h-BN (P6₃/mmc, no. 194), vacant boron site (VB), at the measured lattice, charge -2, spin 1/2, about Cs symmetry, nucleus: B with 3 N at 1.39 to 1.47 Å, 1.39 Å from the atom with the most spin, mean of 2 alike / PBEsol on HSE06 geometries / a_iso(¹¹B): -3.44 MHz / axial part b of the boron-11 hyperfine tensor (where A∥ = a + 2b): 3.23 MHz / nuclear quadrupole coupling constant of ¹¹B: 3.30 MHz / spin density integrated over the atom's Voronoi cell: 0.001 electrons
4H-SiC, boron-boron pair (BC–BC), 4H polytype, charge +1, spin 1/2, on the quasi-cubic site of C and the quasi-cubic site of C, about C1 symmetry, nucleus: B with 4 Si at 1.94 to 2.12 Å, part of the defect, 2.68 Å from the atom with the most spin / HSE06 hybrid DFT (remark: probably depends on the cell's size; in a test radical the isotropic part was over 25% off the all-electron value) / a_iso(¹¹B): 6.76 MHz / axial part b of the boron-11 hyperfine tensor (where A∥ = a + 2b): 8.05 MHz
diamond cubic Si (Fd-3m), B on Si's site next to interstitial Cr, charge 0, spin 5/2, about C3v symmetry, nucleus: B with 4 Si at 2.07 to 2.17 Å and 1 Cr at 2.25 Å, part of the defect, 2.25 Å from the atom with the most spin / DD-PBE0 on HSE06 geometries / a_iso(¹¹B): -4.72 MHz / axial part b of the boron-11 hyperfine tensor (where A∥ = a + 2b): 0.73 MHz / nuclear quadrupole coupling constant of ¹¹B: -0.66 MHz / spin density integrated over the atom's Voronoi cell: 0.083 electrons